* unsupported 8-cation-layer slab model of the (01-12) surface of α-Al2O3 (corundum, R-3c), top and bottom surfaces each with 1 NH3 added per 24 Å², Miller indices of the 4.8 × 4.8 × 13.0 Å cell: r2SCAN+rVV10 (remark: not checked against measurements) cation layer 1 effective coordination number (layers numbered from the surface, mean of top and bottom) 5.3, cation layer 2 effective coordination number (layers numbered from the surface, mean of top and bottom) 5.8, cation layer 3 effective coordination number (layers numbered from the surface, mean of top and bottom) 5.8, cation layer 4 effective coordination number (layers numbered from the surface, mean of top and bottom) 5.8
* M-phase (P21/c) Hf0.5Zr0.5O2 (010) film with 6 layers of metal ions and vacuum on both sides, cations ordered in alternating Hf and Zr planes, 2 HF per surface, in-plane cell area 27 Å²: r2SCAN+rVV10 (remark: not checked against measurements) cation layer 1 effective coordination number (layers numbered from the surface, mean of top and bottom) 6.8, cation layer 2 effective coordination number (layers numbered from the surface, mean of top and bottom) 6.8, cation layer 3 effective coordination number (layers numbered from the surface, mean of top and bottom) 6.7
* free-standing GeO2 in the rutile structure (P42/mnm, (101) slab, thickness = 6 cation layers), 2×1 in-plane cell, uptake of 5 H2O per face per 46 Å²: r2SCAN+rVV10 (remark: not checked against measurements) cation layer 1 effective coordination number (layers numbered from the surface, mean of top and bottom) 6.0, cation layer 2 effective coordination number (layers numbered from the surface, mean of top and bottom) 6.0, cation layer 3 effective coordination number (layers numbered from the surface, mean of top and bottom) 6.0
* free-standing (110) slab of polar orthorhombic (Pca21) HfO2 with 8 cation layers, bulk P along [001], 3 surface oxygen per face per 36 Å² cell replaced, each by 2 fluorine atoms: r2SCAN+rVV10 (remark: not checked against measurements; it may have no barrier to the lower form; only metastable) cation layer 1 effective coordination number (layers numbered from the surface, mean of top and bottom) 5.8, cation layer 2 effective coordination number (layers numbered from the surface, mean of top and bottom) 7.0, cation layer 3 effective coordination number (layers numbered from the surface, mean of top and bottom) 6.9, cation layer 4 effective coordination number (layers numbered from the surface, mean of top and bottom) 6.7